Calculated properties

PET-OMat corrected by r2SCAN predicts that Hf$_5$NiSb$_3$ (space group P6$_3$/mcm) has a volumetric latent heat ρL_f (with ρ of the cold crystal) of 1.99 kJ/cm³.
PET-MAD corrected by r2SCAN predicts that CaGa (space group Cmcm) has a volumetric latent heat ρL_f (with ρ of the cold crystal) of 0.92 kJ/cm³.
PET-MAD corrected by r2SCAN predicts that CaCu (space group P2$_1$/m) has a volumetric latent heat ρL_f (with ρ of the cold crystal) of 0.71 kJ/cm³.